Computed values

ωB97M-V//ωB97X-D3(BJ) gives gaseous Pd(allyl)(NH2) (name: (allyl)(amido)palladium) an energy change of the cation on relaxation from the neutral geometry of -0.51 eV and an energy change of the anion on relaxation from the neutral geometry of -0.43 eV.

r2SCAN ΔSCF gives a Ga atom (with a share of the trapped electrons; neighbours O at 1.83, 1.92 and 1.92 Å; nearest metal Zn at 2.57 Å; 4.31 Å from the defect) at interstitial H (charge -1; as a hydroxyl; nearest metals Zn at 2.4 Å, Zn at 2.5 Å, In at 2.7 Å, Zn at 2.8 Å and Zn at 3.3 Å) in In-Ga-Zn oxide (amorphous, 1:1:2 metal atomic ratio) (remark: not checked against measurements; a learned potential made the glass; metals trap two of the electrons, and in HSE06 such forms are almost never as stable as charge +1; includes a lasting rearrangement of the glass; without the cell's charged background, about 0.2 eV higher per unit of positive charge) a Ga 2p XPS binding energy shift vs. the mean over Ga atoms in the defect-free film of -0.51 eV.